Simulation summary

| Compound | Symmetry | System | Theory | Remark | Result |
|---|---|---|---|---|---|
| CsNa2BO3 | Pmmn | (100) surface, 14.7 Å film | PBE+D3(BJ) | - | EA 2.06 eV |
| rhombohedral ordered AlP0.5As0.5 | R3m, No. 160 | Al_i^{0} defect, 28 atoms per supercell | LDA | doubtful | total magnetic moment per cell 0.000 μ_B; largest single-site spin moment (m_max) 0.000 μ_B |
| tetragonal KLiTe | P4/nmm, No. 129 | Co_Li defect, biaxial ε∥ = +1.5% on (001), 25% Co | LDA (VWN) | - | total magnetic moment per cell 2 μ_B; largest single-site spin moment (m_max) 1.702 μ_B |
| La4Pb3 | I-43d | Ag substituting for Pb, 1 in 12 | PET-OMAD-S (machine-learned potential) | - | substitution energy E_sub 0.65 eV |